Simulation summary

r2SCAN on r2SCAN+rVV10 geometries predicts that a surface Ta atom (bonded to H and 5 N; 0.5 Å below the adsorbate-free surface's top heavy atom) beside reacted EtCOOH (split into C3H5O2 (on Ta) and H (on Ta)) on adsorbate-free cubic-phase TaN(100) with structural distortion (coverage = 0.65/nm2) (remark: the thin slab distorts; the surface is metastable, as it has a lower form; other products may be lower) has a ground-state QTAIM charge of Ta of 2.00 e and a Bader charge of Ta with the core hole (hole charge included) of 1.47 e.